Computed values

Within DFT (LDA), hexagonal iron germanide [P6/mmm] (spins antiparallel between neighbouring (0001) planes) is found to have a DOS near E_F (about ±0.4 eV) of 0.754 states/eV per atom, a largest atomic spin magnetic moment of 1.469 Bohr magnetons and a ΔE relative to the FM-initialized calculation of -14.43 meV per Fe atom. As measured, FeGe (hexagonal, P6/mmm) has an ordered moment of 1.67 μB (for Fe, 4.2 K).